DFT results

| Crystal | Case | Method | Remark | Result |
|---|---|---|---|---|
| pristine (111) facet of Rh | ordered monolayer of the carboxylic acid C12H24O2 (R-COOH → RCOO* + ½ H2, R = undecyl), 4.6 × 10¹⁴ molecules/cm², 2 per cell | rev-vdW-DF2 | not checked against measurements | average reaction energy per adsorbate (uncoated surface and gas as reference, negative = favourable) -1.68 eV; ΔE_rxn per unit area (vs uncoated surface + gas, negative if exothermic) -7.7 eV/nm²; work function of the bare surface 5.46 eV |
| bare GaN(10-10) | surface Ga atom (bonded to 3 N, and to F of the adsorbate; 0.1 Å above the adsorbate-free surface's top heavy atom) beside reacted NF3 (split into N2 (with N from the slab, on Ga) and 3 × F (on Ga)), coverage 1.01 per nm² | HSE06 ΔSCF on r2SCAN+rVV10 geometries | its lab check passed, but had no case like this; its calibration, in a metal, may not carry over; other products may be lower | Ga 2p3/2 BE (vs. E_vac of the adsorbate-free surface, one-point calibration to experiment) 1121.28 eV |
| gas-phase silyl group transfer between TaBr5 and Si2Cl6 producing Ta(SiCl3)Br4 and SiBrCl3 | - | PW6B95-D3(BJ)//ωB97X-D3(BJ) | not checked against measurements | singlet TS enthalpy relative to isolated reactants (T = 298 K) 151.9 kJ/mol |
| aqueous conversion of [Ru(C2H7NO)2(H2O)2]²⁺ (octahedral, singlet, ligand bound by 2 alcohol OH and 2 amine N, protonated at coordinated alcohol O ×2) to [Ru(C2H7NO)2(H2O)4]²⁺ (octahedral, singlet, ligand bound by 2 amine N, protonated at alcohol O ×2) | balanced by liquid water; ligand, in any protonation state: ethanolamine | LC-ωPBE-D3(BJ)/SMD//B3LYP-D4 with no outer waters | not checked against measurements | standard Gibbs free energy change at 25 °C 44.4 kJ/mol |